First-principles data

1. NiRhP [P-62m]: r²SCAN average Bader volume per Ni atom 9.5 Å^3, average Bader volume per Rh atom 13.8 Å^3, average Bader volume per P atom 12.1 Å^3
2. FrOs2O6 [Fd-3m]: r²SCAN average Bader volume per Fr atom 36.4 Å^3, average Bader volume per Os atom 10.2 Å^3, average Bader volume per O atom 12.5 Å^3
3. BaMg3In3 [Pmmn]: r²SCAN average Bader volume per Ba atom 30.1 Å^3, average Bader volume per Mg atom 9.3 Å^3, average Bader volume per In atom 44.5 Å^3
4. Nb5GaGe2 [I4/mcm]: r²SCAN average Bader volume per Nb atom 16.3 Å^3, average Bader volume per Ga atom 18.3 Å^3, average Bader volume per Ge atom 17.6 Å^3